{"formula": "Al(CH3CH(CH2)CH3)F fragment adsorbed on the (110) surface of RhAl terminated by both aluminum and rhodium", "xc": "rev-vdW-DF2", "minimum bond length from adsorbed-species aluminum to surface rhodium [Å]": 2.54, "shortest bond from adsorbate Al to surface Al [Å]": 2.73, "minimum bond length from adsorbed-species fluorine to surface aluminum [Å]": 1.94, "length of the Al–C bond in the adsorbed state [Å]": 1.97, "r_max(C–C), adsorbate-internal bonds [Å]": 1.54, "length of the Al–F bond in the adsorbed state [Å]": 1.82}
{"formula": "Al(CH3)3 adsorbed on Rh(111)", "xc": "rev-vdW-DF2", "minimum bond length from adsorbed-species aluminum to surface rhodium [Å]": 2.45, "minimum bond length from adsorbed-species carbon to surface rhodium [Å]": 2.16, "longest Al–C bond in the adsorbed species [Å]": 2.36}